First-principles data

monoclinic hafnium(IV) oxide, hafnium-site potassium (K_Hf), each chemical potential set to the energy per atom of the pure element | r2SCAN with HSE06 band edges (remark: not checked against measurements) | energy of defect formation with the Fermi level at the gap centre 9.00 eV | favoured charge state with the Fermi energy at the middle of the band gap -3 e
α-Al2O3 (R-3c, no. 167), bismuth atom occupying an aluminum lattice site, μi = μi(pure element) for every species | HSE06 (remark: not checked against measurements) | energy of defect formation with the Fermi level at the gap centre 9.10 eV | favoured charge state with the Fermi energy at the middle of the band gap 0.00 e | defect formation energy ΔHD,q (q = +2, EF = EV) 3.83 eV | defect formation energy ΔHD,q (q = +1, EF = EV) 6.32 eV | defect formation energy ΔHD,q (q = 0, EF = EV) 9.10 eV | defect formation energy ΔHD,q (q = -1, EF = EV) 16.13 eV
2H-molybdenum(IV) selenide (P63/mmc), carbon interstitial (C_i), each chemical potential set to the energy per atom of the pure element | rev-vdW-DF2 with HSE06 band edges (remark: a lower state may be missing; not checked against measurements) | energy of defect formation with the Fermi level at the gap centre 3.37 eV | favoured charge state with the Fermi energy at the middle of the band gap 0.00 e
2H-tungsten(IV) selenide, sodium interstitial (Na_i), each chemical potential set to the energy per atom of the pure element | r2SCAN+rVV10 with HSE06 band edges (remark: a lower state may be missing; not checked against measurements) | energy of defect formation with the Fermi level at the gap centre -0.03 eV | favoured charge state with the Fermi energy at the middle of the band gap 1 e